DFT (r2SCAN) run on Hg5MgTe6 [P3m1] finished: average volume per atom = 35.3 Å³ per atom
DFT (r2SCAN) run on TaCaBa2O6 [C2/m], -1% (001) biaxial strain finished: average volume per atom = 15.3 Å³ per atom
vdW-DF-cx run on Zr4HgC2Bi [P-6m2] finished: average volume per atom = 18.0 Å³ per atom
SevenNet-0 (machine-learned potential) run on TiTa2W6 [P-31m] finished: average volume per atom = 16.6 Å³ per atom